Computed values

When Ca₂CuGa₇ in P4mm is calculated with r²SCAN, the states at the Fermi level per eV per atom of its element (Ca 3d) is 0.17, the states at the Fermi level per eV per atom of its element (Cu 3d) is 0.059, the states at the Fermi level per eV per atom of its element (Ga 4s) is 0.035 and the states at the Fermi level per eV per atom of its element (Ga 4p) is 0.18.

We ran r²SCAN+rVV10 on InAl₄Se₇ in Pmn2₁ and found that its nearest neighbours (Al–Se) is 2.32 Å and its nearest neighbours (In–Se) is 2.72 Å.

When ScMg₂Ru in Immm is calculated with r²SCAN, the quadrupole coupling size (Mg) is 5.92 MHz, the highest NQR line (Mg) is 1.64 MHz, the field gradient Vzz (Ru) is 10.5 ×10²¹ V/m², the field gradient's asymmetry (Ru) is 0.14, the quadrupole coupling size (Ru) is 117 MHz and the highest NQR line (Ru) is 34.9 MHz.

When RbKSeS in P3m1 is calculated with r²SCAN+rVV10, the hole mass (in the ab plane) is 4.2 m_e and the hole mass (along c) is 1.2 m_e.

When Ti₃NiPd₃As₄ in Pm is calculated with r²SCAN, the nearest neighbours (Ni–As) is 2.35 Å, the nearest neighbours (Pd–As) is 2.44 Å and the nearest neighbours (Ti–As) is 2.48 Å.

When LiSc₃I₈ in R3̄m is calculated with r²SCAN+rVV10, the bulk modulus is 18 GPa.

When YAcUO₆ in P3̄1c is calculated with r²SCAN shifted to the HSE06 gap, the refractive index at long wavelengths is 1.95, the electronic permittivity is 3.80, the refractive index at 589 nm is 1.99, the birefringence at long wavelengths is 0.106, the birefringence at 589 nm is 0.114 and the Abbe number is 32.

When CaZr₄S₈ in R3̄m is calculated with r²SCAN, the unscreened plasma energy of free electrons is 2.88 eV, the least unscreened plasma energy over polarisations is 1.29 eV, the lowest plasmon is 1.35 eV, the width of clear window above plasmon is 0.88 eV, the sunlight absorbed by an opaque piece is 68 % and the daylight through a 10 nm film is 74 %.

We ran r²SCAN on zirconium titanate in I4₁/a and found that its field gradient Vzz (Zr) is 0.61 ×10²¹ V/m², its field gradient's asymmetry (Zr) is 0.00, its quadrupole coupling size (Zr) is 2.58 MHz, its highest NQR line (Zr) is 0.773 MHz, its field gradient Vzz (Ti) is 6.52 ×10²¹ V/m² and its field gradient's asymmetry (Ti) is 0.00.

When RbCeHg₂I₈ in P1̄ is calculated with r²SCAN+U, the band centre from the valence band top (filled shells, Hg 5d) is -6.61 eV, the electrons per atom (filled shells, I 5p) is 5.4 and the band centre from the valence band top (filled shells, I 5p) is -1.60 eV.

We ran r²SCAN+U on FeIn(BO3)2 in R-3 and found that its shear modulus is 88.5 GPa, its Young's modulus is 229 GPa, its Poisson ratio is 0.29, its density is 4.91 g/cm³, its hydrostatic bulk modulus is 178 GPa and its universal anisotropy index is 0.61.

When Mg₃In₂S₆ in P3m1 is calculated with HSE06, the computed band gap is 2.15 eV.